Simulation summary

With ωB97M-V//ωB97X-D3(BJ), we obtain for the gas-phase dissociative ionization e⁻ + InH3(py) → InH3⁺ (as loosely held pieces) + pyridine + 2 e⁻ (py: pyridine) (remark: not checked against measurements) a thermochemical threshold at 0 K of 10.46 eV.